{"formula": "exchange reaction Nb(C2H5)F4(g) + Zn(C2H5)2(g) → Nb(C2H5)2F3(g) + Zn(C2H5)F(g)", "xc": "transition-state theory with Eckart tunneling on r²SCAN-D4//ωB97X-D3(BJ)", "remark": "not checked against measurements; overstated, as the saddle lies below the reactants", "log10 rate constant (cm3 molecule-1 s-1, 100 °C, high-P limit)": -17.0, "log10 rate constant (cm3 molecule-1 s-1, 200 °C, high-P limit)": -15.5, "log10 rate constant (cm3 molecule-1 s-1, 300 °C, high-P limit)": -15.0, "log10 rate constant (cm3 molecule-1 s-1, 400 °C, high-P limit)": -15.0}
{"formula": "the gas-phase protolysis Ru(OH)2F3 + H2O → Ru(OH)3F2 + HF", "xc": "transition-state theory with Eckart tunneling on ωB97M-V//ωB97X-D3(BJ)", "remark": "this method missed its lab check on rates", "log10 rate constant (cm3 molecule-1 s-1, 100 °C, high-P limit)": -14.7, "log10 rate constant (cm3 molecule-1 s-1, 200 °C, high-P limit)": -14.5, "log10 rate constant (cm3 molecule-1 s-1, 300 °C, high-P limit)": -14.3, "log10 rate constant (cm3 molecule-1 s-1, 400 °C, high-P limit)": -14.2}